Computed values

| Formula | Case | Method | TS bond length of the new Cl-H bond [angstrom] | Saddle-point distance R(As···H) of the bond broken in the reaction [angstrom] | Saddle-point distance R(Al···Cl) of the bond broken in the reaction [angstrom] | Lower bound on the magnitude of the TS imaginary frequency [cm^-1] |
|---|---|---|---|---|---|---|
| otherwise bare AlAs(110) surface | reaction Cl* + H* → HCl(g) (recombinative desorption) at two bonded surface atoms (Al-Cl and As-H), 1.36 nm² cell | r2SCAN+rVV10 | 1.54 | 1.85 | 2.34 | 487 |